Simulation summary

* PtKRbTe2 (Imm2): LC-ωPBE computed widest gap near the Fermi level 6.100 eV, computed gap between filled and empty levels 6.100 eV
* Ag6SbAsO8 (P23): hybrid DFT (HSE06) (remark: doubtful: it includes the strain energy of another functional's geometry) energy of mixing from Ag3AsO4 and Ag3SbO4 in the P-43n structure 4.398 meV/atom
* Rh3Mn2Mg (P4/mmm), cadmium at the magnesium position, on 1 of 4 sublattice sites: DFT (PBEsol) (remark: doubtful) net spin moment of the cell 29.93 μB
* Co2NiAl (I-4m2), neutral Ni vacancy, 32-atom cell: DFT (PBEsol) mean outward shift of the defect site's first shell of neighbours -0.032 Å, largest shift of a host atom 0.079 Å
* Pb4MgS2Se3 (11-20) (R3m), thickness t = 8.3 Å: DFT (PBEsol) (remark: doubtful: the cells may differ in a second way, such as a distortion that only some of them made, so their differences needn't come from the stated change) computed band gap 1.45 eV
* Ta3Nb3B8 (P-1): DFT (r2SCAN) mean distance from Nb to its 7 nearest neighbours 2.422 Å
* CuF3, nanosheet: MS1 ionization potential 9.96 eV
* BiYLa (100) (I4/mmm), thickness t = 8.9 Å: vdW-DF-cx density of states within about 0.2 eV of the Fermi level 1.270 states/eV per atom
* Ni5Pd4 (110) (I4/mmm), thickness t = 11.0 Å: hybrid DFT (HSE06) computed band gap 0.00 eV
* PtRhRu3 (P3m1): DFT (r2SCAN) energy of formation 0.03 eV per atom
* B6As5Sb (Pm), gallium at the boron position (site 6 of 6), on 1 of 24 sublattice sites: DFT (PBEsol) substitution energy 0.59 eV
* Hf2ScSi2 (100) (P4/mbm), thickness t = 3.5 Å: hybrid DFT (HSE06) computed band gap 0.00 eV
* CoFeMn14 (P4/mmm), titanium at the manganese position (site 1 of 5), on 1 of 28 sublattice sites: DFT (PBEsol) (remark: doubtful) density of states within about 0.4 eV of the Fermi level 1.296 states/eV per atom, spin polarisation near the Fermi level 3.36 %, net spin moment of the cell 3.094 μB, largest spin moment on one atom 1.389 μB
* CuCd2InSe4 (Cm), (010) surface, 4.2 Å film: hybrid DFT (HSE06) ionization potential 5.85 eV
* WTe2 (P-6m2), nanosheet, 3-layer: vdW-DF-cx (remark: doubtful) hole mass (harmonic mean over directions) 0.435 m_e
* CuCo2As2O8 (P-1): DFT (PBEsol) bulk modulus 76 GPa